Computed values

We ran r2SCAN with HSE06 band edges on the As_S defect in sinnerite (Cu6As4S9) (Wyckoff position 1a at (0.25, 0.49, 1.01), chemical potentials most favourable to the defect) and found that its defect formation energy ΔH_D,q (q = 0, E_F = E_V) is 0.66 eV and its defect formation energy ΔH_D,q (q = -1, E_F = E_V) is 0.70 eV.

When the (100) facet of indium titanate (Pnma) (top layer O, then In, O, O and InTi, from the bulk band edges) is calculated with HSE06, the ionisation energy is 7.99 eV.